Simulation summary

| Compound | System | Method | Remark | Zn 2p binding energy shift scatter (1σ, 8 sites where the selected atom is Zn) [eV] |
|---|---|---|---|---|
| low-density a-InGaZnO4 (ρ = 5.24 g/cm³) | nearest metal to an H on metal at an O vacancy holding one H (charge -1; with two electrons trapped on metals) | r2SCAN ΔSCF | not checked against measurements; a learned potential made the glass; some sites may ionize in a larger cell; most sites are probably less stable than at charge +1 | 0.36 |